Calculated properties

Ge2SiTa (space group R-3m)
functional: GGA-PBE
calculated VBM–CBM gap: 0.00 eV